Calculations on a nanosheet of ScInTe₃ (Cmc2₁) (number of layers: 1) with r²SCAN yield a hole mass (harmonic mean over directions) of 0.242 m_e.
With GGA-PBEsol, we obtain for the La₄CoBi₂ (100) surface (I4/mmm) (film thickness 5.0 Å) a computed band gap of 0.00 eV.